Calculated properties

| Compound | Symmetry | Case | Theory | Remark | Atomic spin population (Voronoi partitioning) [electrons] |
|---|---|---|---|---|---|
| diamond cubic Si | Fd-3m | Zn on Si's site next to Zn on Si's site, charge 0, spin 1, about D3d symmetry, nucleus: Si with 4 Si at 2.36 Å, 4.42 Å from the atom with the most spin, mean of 6 alike | DD-PBE0 on HSE06 geometries | the ground state is unsure; probably depends on the cell's size | 0.003 |
| 4H-SiC | - | V<sub>Si</sub>-As<sub>Si</sub> pair, 4H polytype, charge -1, spin 1, on the quasi-cubic site of Si and the quasi-cubic site of Si, about C1 symmetry, nucleus: Si with 4 C at 1.83 to 1.90 Å, 1.83 Å from the atom with the most spin, the lower in isotropic coupling's size of 2 such | DD-PBE0 on HSE06 geometries | - | 0.006 |